Calculated properties

Crystal, Case, Method, Remark, Result
clean Cu(111), "reaction Hf(NO3)4 → HfN4O12* (with its ring open) at a full inhibitor layer of acetylacetone (enol) (bound by Hacac → C5H7O2* + ½ H2; 2.7 per nm²), 1.48 nm² cell, gas at 10 Pa", transition-state theory on rev-vdW-DF2//r2SCAN+rVV10, "not checked against measurements; the inhibitors move aside, over an unknown barrier; with estimated vibrations", "log10 of the net rate per site in s⁻¹ at 150 °C, ignoring competing reactions 4.1; log10 of the net rate per site in s⁻¹ at 250 °C, ignoring competing reactions 4.0; log10 of the net rate per site in s⁻¹ at 350 °C, ignoring competing reactions 4.0"
amorphous HfO2 with 6.7 OH per nm², "reaction O-H* + Mo(C6H6)2 → O-Mo(C6H6)(C6H6·H)*, 1.19 nm² cell, gas at 10 Pa", transition-state theory on ωB97M-V//r2SCAN+rVV10, "r2SCAN+rVV10 missed its lab check on sticking probabilities; a lower path may exist; a structure isn't fully relaxed; one patch of a glass that a learned potential made; the product can fall back, so it assumes a further step that takes 1 s; with estimated vibrations", "log10 of the net rate per site in s⁻¹ at 150 °C, ignoring competing reactions -15.9; log10 of the net rate per site in s⁻¹ at 250 °C, ignoring competing reactions -14.1; log10 of the net rate per site in s⁻¹ at 350 °C, ignoring competing reactions -13.9; log10 of the net rate per site in s⁻¹ at 450 °C, ignoring competing reactions -13.7"